First-principles data

Compound & Case & Theory & Remark & Bond length Ti-Mo (to the adsorbate) [Å] \\
\hline
bare Ti(0001) & surface Ti atom (bonded to 10 Ti, and to 2 C, 2 O and Mo of the adsorbate; 0.1 Å below the adsorbate-free surface's top heavy atom) beside reacted Mo(CO)6 (split into C4MoO4 (on Ti), C (on Ti), O (on Ti) and CO (on Ti)), coverage 0.84 per nm² & r2SCAN+rVV10 & other products may be lower & 2.62 \\